PBEsol gives Hf4TiCN4 in R3m, No. 160 a calculated E_gap of 0.00 eV.
PBEsol predicts that LaGeAs in I-4m2, No. 119 (remark: doubtful: it includes the strain energy of another functional's geometry) has a formation energy from the elements of -0.80 eV per atom.